crystal & space group & functional & average volume per atom [Å³ per atom] \\
\hline
hexagonal La$_2$Mn$_{12}$P$_7$ & P$\bar{6}$ & r2SCAN & 15.1 \\